First-principles data

* amorphous phase of InGaZnO4 (3 K/ps quench), O atom (neighbours Ga at 1.84 Å (which has 5 O), Zn at 2.01 Å (4 O), In at 2.13 Å (6 O), In at 2.30 Å (5 O); 3.32 Å from the defect) at an O vacancy holding one H (charge -1; as H on metal; the missing O was bonded to 2 In and 1 Ga; nearest metals Ga at 1.7 Å, In at 1.8 Å, In at 2.2 Å, Ga at 3.3 Å and Zn at 3.5 Å): r2SCAN meta-GGA (remark: not checked against measurements; a learned potential made the glass; it may ionize in a larger cell; metals trap two of the electrons, and in HSE06 such forms are almost never as stable as charge +1; without the cell's charged background, about 0.2 eV higher per unit of positive charge; with the core hole its sign may differ) O 1s XPS binding energy shift (initial-state approximation) referenced to the mean of all O sites in the defect-free film -0.06 eV, initial-state chemical shift of the O 1s XPS binding energy from the same atom's defect-free value -0.42 eV